Task: estimate the DFT (r2SCAN) result for the Ru-O pair (Ru on Cu's site and interstitial O) in CuAl2 in I4/mcm (θ phase structure, 96-site supercell, 3.19 Å apart, sharing 2 host neighbours, O beside 4 Al).
Answer: closest O-Al contact 1.90 Å

Task: estimate the DFT (r2SCAN) result for the Ti_Al + O_i defect complex in AlRu in Pm3̄m (CsCl structure type, 108 lattice sites, pair separation 4.52 Å, no common host nearest neighbours, O with 2 Al and 1 Ru nearest neighbours).
Answer: closest O-Al contact 1.81 Å